We ran DFT-LDA on tetragonal Mg2Hg3Te5 (I-4m2, tetragonal) and found that its hole mass (harmonic mean over directions) is 0.114 m_e.

We ran HSE06 hybrid DFT on Heusler TiCo2Si and found that its calculated band gap is 0.00 eV.

We ran r²SCAN+D3(BJ) on trigonal TiPt2Se4Te2 (P-3m1, trigonal) (-2% uniaxial strain along [11-20]) and found that its net moment is 0.03 μB/atom.

When hexagonal IrCuAl2 (P-6m2, hexagonal) (on the lattice of NiCuAl2) is calculated with r²SCAN+rVV10 (remark: doubtful), the mean Fermi velocity is 5.682 10⁵ m/s.